compound  space group  method  result
BaRuAuP  P4/nmm  HSE06  computed band gap 0.0 eV
AgScSeS  R3m  r2SCAN shifted to the HSE06 gap  computed absorption threshold measured from the band-gap energy 0.82 eV; direct absorption edge (α = 10 μm⁻¹) 2.96 eV; 589 nm absorption coefficient due to k-conserving transitions 0.00 per μm; photovoltaic efficiency limit of a 0.5 μm film from direct optical transitions 5.0 %
ZnGaSn  F-43m  r2SCAN  Sn 5s orbital occupancy per atom 1.6; barycentre of the filled part of the Sn 5s band referenced to the Fermi energy -7.16 eV; Sn 5p orbital occupancy per atom 2.8; barycentre of the filled part of the Sn 5p band referenced to the Fermi energy -3.42 eV
TiNb2  C2/m  r2SCAN  CIELAB lightness 81; CIELAB red-green coordinate a* 1; CIELAB b* (+ yellow, − blue) 4; CIELAB chroma 4